Formula  System  Functional  Remark  C_Q (e²qQ/h) of ⁷¹Ga [MHz]
InGaZnO4 with an amorphous structure  Ga atom (bonded to 4 O at 1.82 to 1.88 Å) (the higher in coupling of 2 such), quenched, defect-free, sample ID 1  LAK on r2SCAN geometries  such values missed their lab check; a learned potential made the glass  14.3